Simulation summary

r²SCANh, of the electrons alone, at long wavelengths predicts that DyBi2O4Cl (space group P4/mmm) has a refractive index anisotropy (Δn) of 0.143 and an index of refraction of 2.205. r2SCAN meta-GGA gives Hf2CuGe2 (space group #127) a G of 80 GPa and an elastic modulus (E) of 202 GPa. r²SCAN+rVV10 gives Ba2TeO5 (space group #62) a crystal density of 6.56 g/cm3, an E_hull (compound itself excluded from the hull) of -19 meV/atom and a cohesive energy per atom of 5.05 eV/atom. r²SCAN+U predicts that ordered In1.5Ga0.5TiO5 (space group #4) has a calculated E_g^dir of 3.14 eV.